DFT results

According to PET-OMat-S (machine-learned potential), ordered Ge0.125Si0.875 in P-4m2, no. 115 has a volume of 20.8 Å³ per atom.